DFT results

Crystal & Method & Remark & Result \\
\hline
gallium-doped GeO$_{2}$ with a dopant concentration of 10^19.3 cm⁻³, annealed at 375 °C after growth at 1300 °C, an anion share of 1 and a hydrogen partial pressure of 10^−0.5 bar & our DFT code (r²SCAN) & hydrogen from H2 or its compound with the anion, whichever gives it the lower chemical potential & Fermi energy at 300 K 0.0544 eV; E$_{A}$ − E$_{V}$ 0.112 eV; base-10 logarithm of the compensating charge per cubic centimeter 12.71; decimal logarithm of the solubility in atoms per cubic centimetre 20.78; supersaturation in energy terms -0.997 eV \\
lithium-doped ZnO with a dopant concentration of 10^16.5 cm⁻³, annealed at 950 °C after growth at 1200 °C, an anion share of 0.85 and a hydrogen partial pressure of 10^0 bar & VASP (PBEsol with hybrid band edges) & hydrogen from H2 or its compound with the anion, whichever gives it the lower chemical potential & Fermi energy at 300 K 0.424 eV; E$_{A}$ − E$_{V}$ 0.400 eV; base-10 logarithm of the compensating charge per cubic centimeter 16.04; decimal logarithm of the solubility in atoms per cubic centimetre 21.18; supersaturation in energy terms -1.17 eV \\
Mg-doped cubic GaN (10^16 cm⁻³) grown at 750 °C with an anion share of 0.8 & our DFT code (r²SCAN) & - & Fermi energy at 300 K 0.239 eV; E$_{A}$ − E$_{V}$ 0.127 eV \\